DFT results

Task: estimate the PBEsol result for the step (edge ∥ [010]) on the (100) surface (Al termination) of intermetallic NiAl (Pm-3m) (unreconstructed, one layer high, from the vicinal (301) surface with terraces 8.6 Å wide, lowest-energy edge termination in PBEsol at midway chemical potentials, whose least coordinated atom is Al with 8 neighbours, with 0.5 fewer Al atoms per period than the crystal and its terraces would have, mean over the Ni atoms with 13 neighbours within 2.98 Å).
Answer: outward displacement from the bulk site (normal to the vicinal surface) 0.07 Å, mean change in its bond lengths from the bulk 0.0 % and centre of its occupied d states (relative to the Fermi level) -2.40 eV

Q: What does r²SCAN give for the (311) face of Si (Fd-3m) (18.0 Å slab model cleaved across an interlayer gap of 0.41 Å, relaxed with (1×1) periodicity, Si atom nearest the vacuum)?
A: The outward displacement from the bulk site is -0.78 Å, the lateral displacement from the bulk site is 0.85 Å, the Bader charge is -0.08 e and the shortest Si-Si distance is 2.359 Å.

Task: estimate the PBEsol result for a kink in the [1-11]-oriented step on the (110) surface of Mo (Im-3m) (for the molybdenum atom having 7 neighbors in a 3.25 Å radius, on the unreconstructed high-index (13 11 -4) face with one kink every 9.0 Å and 9.2 Å wide terraces).
Answer: outward displacement from the bulk site (normal to the vicinal surface) -0.24 Å, mean change in its bond lengths from the bulk -4.5 % and centre of its occupied d states (relative to the Fermi level) -2.11 eV

Task: estimate the r²SCAN result for the (210) face of Cu (Fm-3m) (Cu atom 2.27 Å beneath the top atom of a relaxed 1×1 slab, 16.0 Å thick, cleaved across a 0.80 Å interlayer gap).
Answer: outward displacement from the bulk site -0.01 Å, lateral displacement from the bulk site 0.02 Å, Bader charge 0.02 e and shortest Cu-Cu distance 2.409 Å

Q: What does r²SCAN give for the (110) face of tungsten silicide (WSi2) (I4/mmm) (C11b-type, relaxed 1×1 slab of thickness 15.9 Å, cleaved between layers 2.27 Å apart, each surface terminated by W and Si, W site at a depth of 0.15 Å from the outermost atom)?
A: The outward displacement from the bulk site is -0.12 Å, the lateral displacement from the bulk site is 0.00 Å, the Bader charge is 0.02 e and the shortest W-Si distance is 2.492 Å.

Task: estimate the PBEsol result for the open step along [11-2] on the N-terminated (111) surface of titanium nitride (TiN) (Fm-3m) (from the stepped (153) surface with 4.5 Å wide terraces, unreconstructed steps one layer high, edge termination most favoured by PBEsol at the middle of the chemical potential range, with 3-coordinate N as its most undercoordinated atom, 1 N missing per step period compared with the crystal and its terraces, evaluated for 4-coordinate N (neighbours counted to 2.53 Å)).
Answer: outward displacement from the bulk site (normal to the vicinal surface) -0.06 Å and mean change in its bond lengths from the bulk -3.3 %

Q: What does PBEsol give for the close-packed step with a triangular microfacet (type B) between (111) terraces of nickel silicide (NiSi2) (fluorite structure, unreconstructed, terrace ending in a whole Si-Ni-Si layer, one layer high, from the vicinal (331) surface with terraces 7.7 Å wide, second lowest-energy edge termination in PBEsol at midway chemical potentials, whose least coordinated atom is Ni with 4 neighbours, with 1 fewer Si atom per period than the crystal and its terraces would have, for the Ni atom with 6 neighbours within 2.80 Å)?
A: The outward displacement from the bulk site (normal to the vicinal surface) is -0.03 Å, the mean change in its bond lengths from the bulk is -0.9 % and the centre of its occupied d states (relative to the Fermi level) is -2.74 eV.

Q: What does PBEsol give for the step along [1-10] on the (110) surface of RuAl (Pm-3m) (unreconstructed, one layer high, from the vicinal (2 2 -1) surface with terraces 6.0 Å wide, lowest-energy edge termination in PBEsol at midway chemical potentials, whose least coordinated atom is Al with 7 neighbours, with 0.5 more Al atoms per period than the crystal and its terraces would have, for the Al atom with 7 neighbours within 3.09 Å)?
A: The outward displacement from the bulk site (normal to the vicinal surface) is -0.15 Å and the mean change in its bond lengths from the bulk is -2.6 %.

Q: What does r²SCAN give for the (311) surface of Al (Fm-3m) (15.6 Å slab, relaxed in the 1×1 cell, cut between atomic planes 1.20 Å apart, for the Al atom 1.06 Å below the outermost atom)?
A: The outward displacement from the bulk site is 0.05 Å, the lateral displacement from the bulk site is 0.02 Å, the Bader charge is 0.09 e and the shortest Al-Al distance is 2.751 Å.

Q: What does PBEsol give for the step edge parallel to [1-11] between (110) terraces of molybdenum silicide (MoSi2) (C11b structure, unreconstructed, one layer high, from the vicinal (3 2 -1) surface with terraces 9.8 Å wide, lowest-energy edge termination in PBEsol at midway chemical potentials, whose least coordinated atom is Si with 5 neighbours, stoichiometric, for the Mo atom with 8 neighbours within 3.13 Å)?
A: The outward displacement from the bulk site (normal to the vicinal surface) is -0.11 Å, the mean change in its bond lengths from the bulk is -1.3 % and the centre of its occupied d states (relative to the Fermi level) is -2.41 eV.

Q: What does PBEsol give for the open step along [1-100] on the (0001) surface of Ru (P63/mmc) (unreconstructed, one layer high, from the vicinal (11-28) surface with terraces 5.4 Å wide, mean of two alternating steps, mean over the Ru atoms with 10 neighbours within 3.15 Å)?
A: The outward displacement from the bulk site (normal to the vicinal surface) is 0.01 Å, the mean change in its bond lengths from the bulk is -0.3 % and the centre of its occupied d states (relative to the Fermi level) is -2.90 eV.

Task: estimate the r²SCAN result for the (211) face of Ir (Fm-3m) (Ir atom 1.37 Å beneath the top atom of a relaxed 1×1 slab, 15.7 Å thick, cleaved across a 0.78 Å interlayer gap).
Answer: outward displacement from the bulk site 0.05 Å, lateral displacement from the bulk site 0.01 Å, Bader charge -0.03 e and shortest Ir-Ir distance 2.663 Å

Q: What does PBEsol give for the non-close-packed step running along [11-2] on the (111) surface of cobalt silicide (CoSi2) (fluorite structure, unreconstructed, terrace ending in a whole Si-Co-Si layer, one layer high, from the vicinal (375) surface with terraces 9.4 Å wide, second lowest-energy edge termination in PBEsol at midway chemical potentials, whose least coordinated atom is Si with 5 neighbours, stoichiometric, for the Co atom with 6 neighbours within 2.76 Å)?
A: The outward displacement from the bulk site (normal to the vicinal surface) is 0.00 Å, the mean change in its bond lengths from the bulk is -0.4 % and the centre of its occupied d states (relative to the Fermi level) is -1.97 eV.

Q: What does r²SCAN give for the (110) face of calcium fluoride (CaF2) (Fm-3m) (CaF2-type, Ca site 0.17 Å beneath the outermost atom of a 15.4 Å slab, each surface terminated by Ca and F, cut across a 1.92 Å interplanar gap, relaxed in a 1×1 surface unit cell)?
A: The outward displacement from the bulk site is -0.16 Å, the lateral displacement from the bulk site is 0.00 Å, the Bader charge is 1.69 e and the shortest Ca-F distance is 2.245 Å.